r²SCAN with spin–orbit coupling run on HfZr₂Pt₄Sb₄ in I-42m, No. 121, negative charge carriers (e⁻) (remark: The undoped crystal's own electrons and holes change the coefficient by 10 μV/K or more up to 10¹⁸ per cm³ at 900 K, and the second set's often at heavier doping and lower temperature too. Those values hang on the gap, and on giving electrons and holes the same relaxation time. HSE06 gives these bands a gap of 1.15 eV) finished: highest power factor over relaxation time (300 K) = 8.4 ×10¹⁰ W/(m K² s), highest power factor over relaxation time (600 K) = 28 ×10¹⁰ W/(m K² s), highest power factor over relaxation time (900 K) = 48 ×10¹⁰ W/(m K² s)
r²SCAN run on Sr₅BiNi₂O₁₀ in I4/mmm, No. 139 finished: magnetic moment = 0.06 μB/atom
r²SCAN run on BaMg₂V₂O₈ in I4₁/acd, No. 142, T = 300 K finished: lattice thermal conductivity (a) = 2.4 W/(m K), lattice thermal conductivity (b) = 2.4 W/(m K), lattice thermal conductivity (c) = 4.4 W/(m K)
r²SCAN run on ErTaO4 in P2/c finished: electronic permittivity = 4.33, ionic permittivity = 11.7, refractive index = 2.08, birefringence = 0.083, reflectance below the gap = 0.123, electronic polarisability = 9.01 Å³ per formula unit